First-principles data

Within LAK on r2SCAN geometries, an O atom (bonded to 1 In, 1 Ga and 1 Zn; to 2 In and 1 Ga without the defect; 2.09 Å from the defect) at an O vacancy holding two H (charge +2; as one H on metal and a hydroxyl; the missing O was bonded to 2 In and 1 Zn; nearest metals In at 2.1 Å, Zn at 2.1 Å, In at 2.2 Å, Ga at 2.9 Å and Zn at 3.4 Å) in a-InGaZnO₄ model prepared by cooling at 3 K/ps (remark: such values missed their lab check; a learned potential made the glass) is found to have a quadrupole coupling C_Q of ¹⁷O of 3.20 MHz.